First-principles data

monoclinic HfO2, ruthenium interstitial defect (Ru_{i}), total magnetic moment 1 μB for q = +3 and 2 μB for q = +2 by DD-r2SCAN (remark: the spin is unsure) -> mass-weighted displacement ΔQ between the charge states (+3/+2) 4.02 amu^½ Å, largest displacement of an atom between the charge states (+3/+2) 0.47 Å
β-N4Si3, osmium atom occupying a silicon lattice site (Os_{Si}), net spin moment: 1 μB for charge -1, 0 μB for charge -2, metastable defect configuration for charge -1 by HSE06 (remark: one charge is never the lowest (negative U); the spin is unsure) -> mass-weighted displacement ΔQ between the charge states (-1/-2) 2.36 amu^½ Å, largest displacement of an atom between the charge states (-1/-2) 0.16 Å